A Si dangling bond (backed by three Si, a model of the Pb1 centre) near the interface of SiO2 on Si(001) (model 2) (1.1 Å into the Si from interface 2, total charge 0, reaction: Si• + H2O → Si-OH + H) was studied in HISS (remark: one path at one site in one model; the released atom ends up bonded, not free; not checked against measurements), where its IS energy referenced to the separated reactants, neutral dangling bond and gas-phase H2O equals 0.20 eV, its E_TS − E(DB⁰) − E(H2O, gas) equals 1.28 eV and its relative energy of the final state (zero: separated neutral dangling bond and H2O gas molecule) equals 0.39 eV.